| formula | space group | case | method | remark | result |
|---|---|---|---|---|---|
| NiPtGeSi | Pmn21, #31 | (100) face, film thickness 3.5 Å | r2SCAN meta-GGA | - | D(E) averaged from about 0.2 eV below to about 0.2 eV above EF 0.622 states/eV per atom |
| Ru2CrLi | Fm-3m, #225 | (110) face, film thickness 10.3 Å | DFT (PBE) | doubtful | D(E) averaged from about 0.2 eV below to about 0.2 eV above EF 0.959 states/eV per atom |
| NiPdCo2 | R-3m, #166 | (11-20) face, film thickness 3.8 Å | DFT (PBEsol) | - | D(E) averaged from about 0.2 eV below to about 0.2 eV above EF 1.453 states/eV per atom; spin polarisation near the Fermi level -69.59 %; maximum local spin moment 1.918 μB |
| Sb | - | (0001) film, about 7 Å thick, with As for the outermost Sb | LDA+SOC | - | D(E) averaged from about 0.2 eV below to about 0.2 eV above EF 0.182 states/eV per atom |
| VNbS4 | Cmmm | - | DFT (PBEsol) | - | D(E) averaged from about 0.2 eV below to about 0.2 eV above EF 0.645 states/eV per atom |
| Re2SiGe | P21, #4 | - | r2SCAN meta-GGA | - | D(E) averaged from about 0.2 eV below to about 0.2 eV above EF 0.655 states/eV per atom |
| hcp Sc | P63/mmc, #194 | - | SCAN | - | D(E) averaged from about 0.2 eV below to about 0.2 eV above EF 1.825 states/eV per atom; average Fermi velocity 2.540 10⁵ m/s |
| NiAs | - | (10-10) thin film, ~9 Å thick, outermost As replaced by P | DFT (PBEsol) | - | D(E) averaged from about 0.2 eV below to about 0.2 eV above EF 0.694 states/eV per atom |
| TiSi | - | (010) thin film, ~13 Å thick | DFT (PBE) | - | D(E) averaged from about 0.2 eV below to about 0.2 eV above EF 0.678 states/eV per atom |
| VC | - | (001) thin film, ~8 Å thick, outermost V replaced by Ti | DFT (PBEsol) | - | D(E) averaged from about 0.2 eV below to about 0.2 eV above EF 0.349 states/eV per atom |
| HgPd | - | (110) thin film, ~11 Å thick, outermost Hg replaced by Zn | DFT-LDA | doubtful | D(E) averaged from about 0.2 eV below to about 0.2 eV above EF 0.334 states/eV per atom |
| Au3K2 | Immm, #71 | (100) face, film thickness 7.3 Å | r2SCAN meta-GGA | - | D(E) averaged from about 0.2 eV below to about 0.2 eV above EF 0.318 states/eV per atom |
| TiNiGe2 | Pmn21 | - | DFT (PBE) | - | D(E) averaged from about 0.2 eV below to about 0.2 eV above EF 0.421 states/eV per atom |
| Ta | - | (110) thin film, ~14 Å thick, outermost Ta replaced by Ti | DFT-LDA | - | D(E) averaged from about 0.2 eV below to about 0.2 eV above EF 1.847 states/eV per atom; maximum local spin moment 0.004 μB |
| NbHf3C4 | R-3m, #166 | (11-20) face, film thickness 4.9 Å | DFT (PBE) | - | D(E) averaged from about 0.2 eV below to about 0.2 eV above EF 0.439 states/eV per atom |
| Ru | - | (001) film, about 9 Å thick, with Ir for the outermost Ru | DFT (PBEsol) | - | D(E) averaged from about 0.2 eV below to about 0.2 eV above EF 1.318 states/eV per atom |
| CdO | Fm-3m | (001) surface, 11.9 Å film | PBE+D3 | doubtful | D(E) averaged from about 0.2 eV below to about 0.2 eV above EF 0.062 states/eV per atom |
| NiSi2P3 | - | (010) thin film, thickness ≈ 11 Å, indices referred to the ordered cell | DFT (PBEsol) | - | D(E) averaged from about 0.2 eV below to about 0.2 eV above EF 0.437 states/eV per atom |
| alpha-Fe | - | (111) face, film thickness 7.2 Å | DFT (PBEsol) | doubtful | D(E) averaged from about 0.2 eV below to about 0.2 eV above EF 1.203 states/eV per atom |
| Cu2GeTe3 | Imm2, #44 | (100) face, film thickness 6.4 Å | rev-vdW-DF2 | - | D(E) averaged from about 0.2 eV below to about 0.2 eV above EF 0.738 states/eV per atom |
| Ti | P6/mmm, #191 | - | DFT (PBE) | - | D(E) averaged from about 0.2 eV below to about 0.2 eV above EF 0.949 states/eV per atom; average Fermi velocity 2.301 10⁵ m/s |
| MoN | I4/mmm, #139 | (110) face, film thickness 6.0 Å | DFT (PBEsol) | doubtful | D(E) averaged from about 0.2 eV below to about 0.2 eV above EF 0.289 states/eV per atom |
| PdPtSi2 | Pmc21, #26 | (010) face, film thickness 18.2 Å | DFT-LDA | - | D(E) averaged from about 0.2 eV below to about 0.2 eV above EF 0.414 states/eV per atom |
| CuAuSb2 | P-3m1, #164 | - | PBE+D3(BJ) | - | D(E) averaged from about 0.2 eV below to about 0.2 eV above EF 0.422 states/eV per atom; average Fermi velocity 8.101 10⁵ m/s |